[r²SCAN+rVV10] HfNiSi3 (hafnium nickel silicide) in Cmmm, orthorhombic: formation enthalpy = -0.6 eV per atom
[HSE06 hybrid DFT] Ge3C in R-3m, rhombohedral (remark: doubtful: it includes the strain energy of another functional's geometry): formation enthalpy = 0.6 eV per atom
[DFT (PBEsol)] MgBiO3 (magnesium bismuth oxide) in R-3, rhombohedral: formation enthalpy = -1.7 eV per atom
[MACE-MPA-0 (machine-learned potential)] intermetallic FeNi6 in I4/mmm, tetragonal: formation enthalpy = 0.0 eV per atom
[SevenNet-0 (machine-learned potential)] CuAg3 in P63/mmc: formation enthalpy = 0.1 eV per atom
[MACE-MPA-0+D3(BJ) (machine-learned potential)] Mg2SeI2 in R-3m, rhombohedral, free-standing 2D crystal, 1L: formation enthalpy = -1.3 eV per atom
[DFT (PBEsol)] Na3Sr3AsSb2 in P-62m: formation enthalpy = -0.8 eV per atom
[BEEF-vdW] intermetallic PtAg3 in Pm-3m, cubic (remark: doubtful: it includes the strain energy of another functional's geometry): formation enthalpy = 0.0 eV per atom